We ran HSE06 hybrid DFT on Sr_Hf–S_O in monoclinic hafnium dioxide [P21/c] (charge +1, spin 1/2, on the O site with 3 Hf at a mean 2.08 Å, about C1 symmetry, nucleus: Hf with 7 O at 2.09 to 2.25 Å and 1 S at 2.57 Å, 2.57 Å from the atom with the most spin) (remark: this charge is never the stable one; the isotropic part lacks core polarization) and found that its principal component of A(¹⁷⁷Hf) with the smallest absolute value is -5.52 MHz, its ¹⁷⁷Hf A-tensor eigenvalue of intermediate magnitude is -6.64 MHz and its ¹⁷⁷Hf HFC principal value Aii (greatest in magnitude) is -6.88 MHz.